DFT results

Task: estimate the Ziman's formula (on r2SCAN's electron-phonon coupling, with PBEsol's spin-orbit correction) result for Ta₄SiC₂ in #63.
Answer: rise of the phonon-limited resistivity with temperature at 300 K in r2SCAN, with any correction for spin-orbit coupling 0.388 % per K

Task: estimate the PBEsol result for V₃Al₂O in #213.
Answer: formation energy -0.83 eV/atom

Q: What does r2SCAN give for Er₂InH₂ in #139?
A: The free path beyond which half of the heat is carried at 300 K by the Boltzmann equation in r2SCAN is 23.1 nm and the share of the heat-carrying phonons' scattering that is by four-phonon collisions at 300 K by the Boltzmann equation in r2SCAN is 6.1 %.

Task: estimate the r2SCAN result for Y5Au2 in C2/c.
Answer: formation energy -0.58 eV/atom

Q: What does optB86b-vdW give for Ta₂MoS₆ in #8?
A: The net magnetic moment is 0.00 μB/atom.

Q: What does r2SCAN+rVV10 give for the (1 3 0) face of CsNdCdTe₃ in #63?
A: The surface energy is 0.37 J/m2.

Task: estimate the rev-vdW-DF2 result for Pr₄Ge₂Cl₃ in #164.
Answer: formation energy -1.58 eV/atom

Task: estimate the PBEsol, on the structure from r2SCAN, of the electrons alone, at long wavelengths result for Sr₂Mn₂O₅ in #55.
Answer: refractive index in PBEsol 2.947 and birefringence in PBEsol 0.102